{"formula": "VCo₂Ni", "sg": "P4/mmm", "xc": "r²SCAN", "average Bader volume per V atom [Å³]": 9.0, "average Bader volume per Co atom [Å³]": 11.4, "average Bader volume per Ni atom [Å³]": 11.6}